Simulation summary

## TlGeAsO$_6$(11$\bar{2}$2) surface (P312)
band alignment in G0W0 (on r²SCAN's bands) results
remark: about 0.8 eV more on a face of like energy
ionisation energy by G0W0: 8.60 eV
electron affinity by G0W0 at the most stable face: 5.92 eV

## Cd$_5$H$_2$F$_{12}$(001) surface (C2/m)
band alignment in G0W0 (on r²SCAN's bands) results
ionisation energy by G0W0: 11.80 eV
electron affinity by G0W0: 4.98 eV

## Ge$_7$SiO$_{16}$(110) surface (Cmmm)
band alignment in G0W0 (on r²SCAN's bands) results
remark: about 0.3 eV less on a face of like energy
ionisation energy by G0W0: 10.16 eV
electron affinity by G0W0 at the most stable face: 5.29 eV

## Tm$_6$YP$_3$S$_6$(2$\bar{1}$$\bar{1}$2) surface (P$\bar{3}$1m), against: TiO2
G0W0 from r²SCAN, with the vacuum from r²SCAN results
remark: 4f levels left out
ionisation energy by G0W0: 5.47 eV
electron affinity by G0W0: 3.99 eV